S on O's site near the interface of amorphous HfO2 on monolayer MoS2, 0.9 Å into the amorphous HfO2 from interface 2, at a site bonded to 3 Hf, Fermi level at the VBM of monolayer MoS2, against orthorhombic S8 and O2 molecules | HSE06+D3(BJ) (remark: one site in one model; includes a wider rearrangement of the stack; not converged with the cell's size; an unsure charge correction; not checked against measurements) | formation energy (charge +6): -6.69 eV
inverse spinel SnZn2O4 [P4_122], nitrogen interstitial defect | DD-RSH-CAM (remark: a lower state may be missing; the host's gap may be too wide; this method missed its lab check) | transition level above valence band (+3/+2): 2.01 eV | transition level below conduction band (+3/+2): 2.77 eV | transition level above valence band (+2/+1): 2.70 eV | transition level below conduction band (+2/+1): 2.08 eV | transition level above valence band (+1/0): 3.41 eV | transition level below conduction band (+1/0): 1.37 eV
bare θ-TaN(0001), ending in Ta, O atom (bonded to 3 Ta of the surface) of reacted acetic acid (split into C2H3O (on Ta), O (on Ta) and H (on Ta)), coverage 1.12 per nm² | r2SCAN ΔSCF on r2SCAN+rVV10 geometries (remark: its lab check passed, but had no case like this; the surface is metastable, as it has a lower form; other products may be lower) | core-level O 1s binding energy (from the Fermi level, calibrated to one measured line): 530.46 eV
reaction AlH3(N(CH3)3)* → AlH2(N(CH3)3)* + H* on Al/Rh-terminated RhAl(110) precovered with 15.8 Al per nm², A = 1.01 nm² | rev-vdW-DF2 (remark: the barrier may be too high, as the path starts above the reactants' lowest state; the surface itself rearranges) | Al-H distance in the transition state (breaking bond): 2.86 Å | magnitude of the transition state's imaginary frequency (rigid slab): 17 cm-1 | zero-point correction to the forward barrier: -0.04 eV
clean (001) face of HfO2 in the monoclinic phase, surface Hf atom (bonded to 6 O, and to Cl of the adsorbate; 1.1 Å below the adsorbate-free surface's top heavy atom; one of 2 alike) beside intact adsorbed Si2Cl6, coverage = 0.95/nm2 | r2SCAN on r2SCAN+rVV10 geometries (remark: the surface is metastable, as it has a lower form; at best metastable, as a reacted form is lower) | Bader charge of Hf (ground state): 2.61 e | Bader charge of Hf (with the core hole, counting its charge): 2.74 e | range of the initial-state Hf 4f7/2 shifts over the like atoms (highest less lowest): 0.16 eV
reaction SiH4* + F* → SiH3* + HF* on Ru/Si-terminated CsCl-type RuSi(110) precovered with 12.3 F per nm², A = 0.97 nm² | RPBE//rev-vdW-DF2 (remark: the surface itself rearranges; the layer rearranges into a lower form than its reference; an adsorbed state may be short-lived; only a state on top of the layer, and a chemisorbed one may have been missed; it may split as it lands; the layer has a lower arrangement that the search missed; may include a further rebuilding of the surface) | activation barrier from the separately adsorbed reactants: 2.32 eV
cubic BN, sulfur atom occupying a nitrogen lattice site adjacent to a hydrogen interstitial defect, charge 0, atom: S with 4 B at 1.77 to 2.00 Å, part of the defect | HSE06 ΔSCF on r2SCAN geometries (remark: such values missed their lab check, which had only other elements) | core-level S 2p binding-energy shift (relative to S on N's site at charge +1): -1.72 eV
surface reaction CH3CH2OH_ads → CH3CH2O_ads + H_ads on Mo(110) with 2.9 × 10¹⁴ cm⁻² of preadsorbed (CH3)3CN, A = 1.75 nm² | harmonic transition-state theory on rev-vdW-DF2 (remark: this method missed its lab check on clean surfaces' barriers) | log10 of the forward rate constant in s⁻¹ (200 °C): 9.6 | log10 of the forward rate constant in s⁻¹ (300 °C): 10.0 | log10 of the forward rate constant in s⁻¹ (400 °C): 10.3 | log10 of the backward rate constant in s⁻¹ (300 °C, per site at unit coverages): -3.2
shorted MIM capacitor with a wurtzite Al0.67Sc0.33N(0001) dielectric and Mo(110) electrodes, 8 cation planes thick, ordered alloy with zigzag chains of the rarer cation, bcc Mo strained to fit the film, single domain, with Ga in place of all the outermost cations at its top interface, polarized away from the top interface | RPBE on r2SCAN+rVV10 geometries (remark: not checked against measurements; an interface reacted) | out-of-plane electric field in the film (negative if it opposes the polarization): 4.6 MV/cm
a Si dangling bond (backed by two Ge and one O) near the interface of HfO2/SiO2 on Si0.75Ge0.25(001) strained to Si, 0.4 Å into the Si0.75Ge0.25 from interface 4, the lower (001) face of Si0.75Ge0.25 against SiO2, total charge 0, reaction: Si• + HF → Si-F + H | r2SCAN (remark: one path at one site in one model; the released atom ends up bonded, not free; an end point may not be fully relaxed; the path dips below its start; not checked against measurements) | reaction energy (final less initial state): -1.18 eV
4H-SiC (P63mc) with Be on 6.25% of the Si sites (3.0×10²¹ cm⁻³), periodic array of neutral dopants, site beside 4 C (hexagonal), at the undoped r2SCAN lattice, site symmetry 3m, no spin-orbit coupling | r2SCAN (remark: not checked against measurements; another form is close in energy, and other methods may prefer it; its carriers are neither clearly free nor bound; the valence band edge is ill-defined) | theoretical mean energy of the minority-spin impurity band in the gap (above the valence band edge): 0.25 eV | theoretical bottom of the minority-spin impurity band in the gap (above the valence band edge): -0.35 eV | theoretical top of the minority-spin impurity band in the gap (above the valence band edge): 0.67 eV | filling of the minority-spin impurity band in the gap: 6 % | share on Be of the minority-spin impurity band in the gap: 10 % | share on Be's neighbors of the minority-spin impurity band in the gap: 60 %
Al2MgO4 spinel, titanium interstitial defect | HSE06 | distance from the Ti atom to its nearest neighbour, O (charge +4): 1.85 Å | distance from the Ti atom to its nearest neighbour, O (charge +3): 2.01 Å | distance from the Ti atom to its nearest neighbour, O (charge +2): 2.10 Å | distance from the Ti atom to its nearest neighbour, O (charge +1): 2.07 Å | distance from the Ti atom to its nearest neighbour, O (charge 0): 1.86 Å
clean AlN(000-1)-2×2 with Al adatoms, neutral B atom on Al's site, 1.00 nm² cell | rev-vdW-DF2//r2SCAN+rVV10 (remark: r2SCAN+rVV10 missed its lab check) | segregation energy from the sixth atomic layer to an adatom's place (negative if favourable): -1.32 eV | segregation energy from the sixth atomic layer to the second atomic layer (negative if favourable): -0.84 eV | segregation energy from the sixth atomic layer to the fourth atomic layer (negative if favourable): -0.12 eV
amorphous InGaZnO_x (In/Ga/Zn molar ratio 1/3/2), Zn atom (bonded to 5 O at 1.96 to 2.24 Å), melt-quench model no. 6, without defects | HSE06 on r2SCAN geometries (remark: such values missed their lab check; a learned potential made the glass) | quadrupole coupling C_Q of ⁶⁷Zn: -18.7 MHz
2H-MoSe2 (P63/mmc) with S on 6.25% of the Se sites (2.0×10²¹ cm⁻³), bulk layered crystal, periodic array of neutral dopants, at the undoped r2SCAN+rVV10 lattice, no spin-orbit coupling | LAK on r2SCAN+rVV10 geometries (remark: not checked against measurements) | band velocity relative to the undoped band's (corrected for the array's band folding, conduction band, at the level that one electron per dopant would reach): 0.99 | spectral weight kept by the unfolded band (conduction band, at the level that one electron per dopant would reach): 98 % | share of the band on S (conduction band, at the level that one electron per dopant would reach): 1.3 % | share of the band on the replaced atom before doping (conduction band, at the level that one electron per dopant would reach): 1.0 %
transition state for the gas-phase protolysis reaction SiBr(NH2)3 + NH3 → Si(NH2)4 + HBr, singlet channel, step 1 out of 2 | ωB97X-D3(BJ) | H-Br distance (bond that the reaction forms): 2.59 Å | H-Br Mayer bond order (bond that the reaction forms): 0.03
amorphous SiO2 surface with a coverage of 4.1 OH/nm², etch step (*O)SiF3 + HF(g) + MeOH(g) → *OH + CH3OH(g) + SiF4(g) (HF breaking the last Si-O back bond, with MeOH as the proton's relay; once the site has reacted with 2 HF), initial coordination shell of the reacting Si: 3 F at 1.56, 1.57 and 1.57 Å plus 1 O at 1.60 Å, scissile bond 1.60 Å, supercell area 1.45 nm² | RPBE//r2SCAN+rVV10 (remark: not checked against measurements; a better way to the gas may need less; one patch of a glass that a learned potential made; one site of one small amorphous model; the surface is metastable, as it has a lower form) | desorption energy of both gaseous products: -0.24 eV
a-InGaZnO4, reaction In-O + H2 → In-H + H-O of one molecule with one In-O bond, lowest obtained in a survey of bonds of the same type | r2SCAN on r2SCAN+rVV10 geometries (remark: barely checked against measurements; a learned potential made the glass; probably about 0.2 eV too low, to judge by coupled cluster on molecules; the search is unsure in glasses with a metal; reducing the cations instead may be far more favourable; includes a lasting rearrangement of the glass) | transition-state energy (relative to the free gas and the empty glass): 0.67 eV
gas-phase EI fragmentation AsH2(NiPr2) + e⁻ → [NiPr2]⁺ (rearrangement ion) + AsH2 + 2e⁻ | PBE0-D3(BJ)//ωB97X-D3(BJ) (remark: not checked against measurements) | thermochemical threshold energy at 0 K: 6.73 eV
CH2OH adsorbed on the (0001) face of ruthenium with an existing adlayer of 2.5 acac/nm², 1.59 nm² cell, acac: acetylacetonate | r2SCAN+rVV10//rev-vdW-DF2 (remark: the same calculation in rev-vdW-DF2 missed its lab check on clean surfaces; the clean surface's cell may differ in width) | change in adsorption energy from the clean surface (positive if weaker): 0.21 eV
exit-channel complex of the gas-phase RhHCl2 + BH3 → RhH2Cl + BH2Cl ligand exchange, spin triplet | PBE0-D3(BJ)//ωB97X-D3(BJ) (remark: not checked against measurements) | enthalpy at 298 K relative to the separated reactants: -141.9 kJ/mol
pristine MgO(100), surface Mg atom (bonded to 5 O, and to N of the adsorbate; 0.1 Å above the adsorbate-free surface's top heavy atom; one of 2 alike) beside intact adsorbed SiH2(NHtBu)2, coverage = 0.71/nm2 | HSE06 ΔSCF on r2SCAN+rVV10 geometries (remark: its lab check passed, but had no case like this; its calibration, in a metal, may not carry over) | core-level Mg 2p3/2 binding energy (from the vacuum level of the adsorbate-free surface, calibrated to one measured line): 53.77 eV
amorphous In-Ga-Zn oxide (In:Ga:Zn = 2:1:2), Zn atom (bonded to 4 O at 1.93 to 2.02 Å), defect-free, quenched sample 6 | HSE06 on r2SCAN geometries (remark: such values missed their lab check; a learned potential made the glass) | quadrupole coupling C_Q of ⁶⁷Zn: 16.8 MHz
amorphous InGaZnO_x (In/Ga/Zn molar ratio 10/1/1), In atom (bonded to 5 O; 3.48 Å from the defect) at an O vacancy holding one H (charge -1; as H on metal; the missing O was bonded to 4 In; nearest metals In at 1.7 Å, In at 1.9 Å, In at 2.6 Å, In at 2.6 Å and In at 4.0 Å) | HSE06 on r2SCAN geometries (remark: such values missed their lab check, which had only other elements; a learned potential made the glass; it may ionize in a larger cell; metals trap two of the electrons, and in HSE06 such forms are almost never as stable as charge +1) | quadrupole coupling C_Q of ¹¹⁵In: 148 MHz
Si0.5Ge0.5(100) decorated with OH on each dimer's Si atom and H on its Ge atom, zigzag along the row, band of the Ge-H stretch of GeH bonded to three Si (one mode per cell) at the reacting site after the step O-H* + HfCl4 → O-HfCl3* + HCl, simulation cell of 1.2 nm² | rev-vdW-DF2 (remark: one random arrangement of the alloy; the product may have lower forms) | mean length of the stretching bonds: 1.550 Å
amorphous InGaO_x (In/Ga = 1/1), O atom (bonded to 3 In; 3.12 Å from the defect) at an O vacancy with one H 3.7 Å away (charge -1; as H on metal; the missing O was bonded to 1 In and 2 Ga; the metals nearest to the vacant site are In at 1.5 Å, In at 2.0 Å, In at 2.4 Å, In at 3.3 Å and Ga at 3.3 Å) | LAK on r2SCAN geometries (remark: such values missed their lab check; a learned potential made the glass; it may ionize in a larger cell; metals trap two of the electrons, and in HSE06 such forms are almost never as stable as charge +1) | quadrupole coupling C_Q of ¹⁷O: 5.50 MHz
amorphous GaZnO_x (Ga/Zn = 1/1), O atom (bonded to 2 Ga and 2 Zn; to 1 Ga and 2 Zn without the defect; 2.59 Å from the defect) at interstitial H (charge -1; as H on metal; nearest metals Zn at 1.6 Å, Zn at 1.8 Å, Ga at 3.1 Å, Ga at 3.2 Å and Zn at 3.3 Å) | LAK on r2SCAN geometries (remark: such values missed their lab check; a learned potential made the glass; usually not the lowest form at this charge) | quadrupole coupling C_Q of ¹⁷O: -2.70 MHz
cubic In2O3, selenium atom occupying an oxygen lattice site, total magnetization (μB): 0 for q = +2, 1 for q = +1 | HSE06 (remark: one charge is never the lowest (negative U)) | transition level above valence band (+2/+1): 2.00 eV | transition level below conduction band (+2/+1): 0.60 eV
W on Si's site near the interface of pseudomorphic Si0.75Ge0.25 on Si(001), 2.1 Å into the Si0.75Ge0.25 from interface 1, at a site bonded to 4 Si | r2SCAN (remark: one site in one model; shallow levels aren't counted) | stable charge with the Fermi level at the VBM of Si0.75Ge0.25: 0.00 e | stable charge with the Fermi level at the CBM of Si0.75Ge0.25: -1 e
interstitial Mn in fluorinated silica glass (SiOF) containing 7% F, E_F − E_VBM = E_g/2 | r2SCAN (remark: not checked against measurements; the glass is a bond-switching model; no lower charge was tried) | most stable charge state: 1 e
a-Si2N2O, reaction Si-N + HCl → Si-Cl + H-N of one molecule with one Si-N bond, at a typical 1.72 Å bond making Si–N–Si angles of 118° and 128°, target Si bonded to 4 N, leaving N to 3 Si | r2SCAN+rVV10 (remark: this method missed its lab check on reaction energies; a learned potential made the glass; other bonds change too; the molecule splits at another bond first; the attacked bond doesn't fully break) | free energy of reaction (each gas at 1 bar, 25 °C): 1.99 eV | free energy of reaction (each gas at 1 bar, 400 °C): 2.60 eV | free energy of reaction (each gas at 1 bar, 900 °C): 3.41 eV
amorphous InGaZnO_x (In/Ga/Zn molar ratio 3/2/1), Zn atom (with a share of the trapped electrons; neighbours O at 1.96, 2.01 and 2.15 Å; nearest metal Ga at 2.70 Å; 2.2 Å from the defect) at interstitial H (charge -1; as a hydroxyl; nearest metals Zn at 2.2 Å, Zn at 2.4 Å, Zn at 2.5 Å, In at 3.0 Å and In at 3.1 Å) | LAK on r2SCAN geometries (remark: such values missed their lab check; a learned potential made the glass; the structure isn't a minimum in HSE06; it may ionize in a larger cell; metals trap two of the electrons, and in HSE06 such forms are almost never as stable as charge +1) | quadrupole coupling C_Q of ⁶⁷Zn: 23.7 MHz | field-gradient asymmetry η: 0.34